{"compound": "clean wurtzite ZnO(10-10)", "system": "surface Zn atom (bonded to 3 O, and to Cl of the adsorbate; 0.1 Å below the adsorbate-free surface's top heavy atom) beside the adsorbed product of the step Si2Cl6 → SiCl3* + SiCl3* (SiCl3 = trichlorosilyl), coverage 0.75 per nm²", "method": "r2SCAN on r2SCAN+rVV10 geometries", "remark": "the product may have lower forms", "ground-state partial charge on Zn from Bader analysis [e]": 1.25, "Bader charge on core-ionised Zn, counting the hole's positive charge [e]": 1.83}
{"compound": "Ti2CN", "space_group": "I41/amd", "system": "Zn on Ti's site, an ordered alloy", "method": "DFT-r2SCAN", "Bader charge on Zn [e]": 1.10, "local magnetic moment on Zn [μB]": 0, "Ω_rel [Å^3]": 1.3, "minimum Zn-C distance [Å]": 2.13, "minimum Zn-N distance [Å]": 2.22}
{"compound": "Zn atom dissolved interstitially in amorphous Ta50C25N25", "system": "relaxed from the largest voids, mean over sites", "method": "DFT-r2SCAN", "remark": "a learned potential made the glass", "Bader charge of Zn at the saddle point of the lowest-barrier hop [e]": 0.18, "atoms-in-molecules (AIM) volume of Zn at the saddle of the easiest diffusion jump [Å^3]": 13.3, "Zn magmom at the transition state of the easiest hop [μB]": 0, "Zn nearest-neighbor distance in the transition state of the easiest hop [Å]": 2.04}